Calculated properties

formula; space group; theory; result
ScPdAg; No. 107; GGA-PBEsol; intrinsic resistivity at 300 K 16.1 μΩ cm
MgGa5; R32; HSE; calculated energy gap 0.00 eV